## scandium iron tin oxide ScFe2SnO6 in R3, #146, Sb replacing Sn, 1/4 substitution
r2SCAN meta-GGA results
remark: doubtful
electronic DOS in a window of about ±0.4 eV centered on the Fermi energy: 0.336 states/eV per atom
net spin magnetic moment per cell: 0.110 μ_B

## CoPSe (cobalt phosphoselenide) in P213, #198, (001) surface, slab thickness = 13.8 Å
r2SCAN meta-GGA results
mean nearest-neighbour distance: 2.247 Å
vertical distance between the film's topmost and bottommost nuclei: 12.57 Å
separation of the closest pair of atoms: 2.136 Å

## ordered Sr0.5Ca0.5TiF6 in R-3m, #166
r2SCAN+D3(BJ)-ATM results
electron effective mass m*: 5.25 m_e

## Si2Te2I in P-1, #2, two-dimensional (2D) nanosheet, 4-layer
PBEsol+D3(BJ) results
calculated band gap: 1.39 eV

## La2AuGe in Fm-3m, (110) surface, 10.5 Å film
optPBE-vdW results
remark: doubtful: it includes the strain energy of another functional's geometry
surface energy γ: 0.82 J m-2

## lithium titanium iridium silicide LiTiIrSi in F-43m, #216, neutral Li vacancy, 64-atom supercell, referenced to the pure elements
PET-OMat-S (machine-learned potential) results
formation energy: 0.58 eV

## barium platinum nickel germanide Ba2Pt4NiGe3 in P-4m2, #115
HISS results
electronic DOS in a window of about ±0.4 eV centered on the Fermi energy: 0.490 states/eV per atom

## calcium palladium antimonide Ca2Pd3Sb in P63/mmc, #194, (10-10) surface, slab thickness = 9.7 Å
DFT (PBEsol) results
surface energy γ: 1.11 J m-2

## ZrRh3Zn2 in P-3m1, neutral Rh-on-Zn antisite (site 3 of 3), 36-atom cell
DFT-LDA results
electronic DOS in a window of about ±0.4 eV centered on the Fermi energy: 0.487 states/eV per atom

## Ti2GaN in R3m, (11-20) surface, 8.9 Å film
r2SCAN meta-GGA results
electronic DOS in a window of about ±0.2 eV centered on the Fermi energy: 0.574 states/eV per atom

## TaNbIn intermetallic in I4mm, #107, neutral In vacancy, 27-atom supercell
r2SCAN+SOC results
electronic DOS in a window of about ±0.4 eV centered on the Fermi energy: 0.768 states/eV per atom

## Ta7Cu6 intermetallic in R-3m, #166, Hf replacing Ta (12-fold site), 1/28 substitution
r2SCAN meta-GGA results
electronic DOS in a window of about ±0.4 eV centered on the Fermi energy: 0.726 states/eV per atom

## NiAl8 intermetallic in I4/mmm, #139, Sn replacing Al (next to 11 Al and 1 Ni), 1/24 substitution
revTPSS results
electronic DOS in a window of about ±0.4 eV centered on the Fermi energy: 0.399 states/eV per atom

## Sr3Fe3Si2SbO14 in P321, Ni substituting for Fe, 1 in 6
vdW-DF2 results
remark: not the ground state
net spin magnetic moment per cell: 28 μ_B
largest atomic spin magnetic moment: 4.004 μ_B

## yttrium copper antimonide YCuSb2 in P4/nmm, #129
MACE-MPA-0 (machine-learned potential) results
formation energy: -0.62 eV atom⁻¹

## Ga3Al4As7 in Imm2, Te substituting for As (site 2 of 4), 1 in 14
HSE06 hybrid DFT results
calculated widest band gap in the vicinity of the Fermi level: 1.823 eV
calculated HOMO-LUMO gap: 0.000 eV